Calculated properties

- InAg4Au (space group P-1): DFT-PBEsol volume 17.4 Å³/atom